First-principles data

Compound & Symmetry & Case & Functional & Remark & Theoretical E$_{g}$ [eV] & measured \\
\hline
rock-salt ZnO & Fm-3m & +1.5% uniaxial strain along [001], other dimensions held & QSGW & doubtful: the differences between the cells may be largely numerical noise or rounding & 3.6 & unstrained ZnO (adamantine, P63mc): band gap 3.3 eV (300 K) \\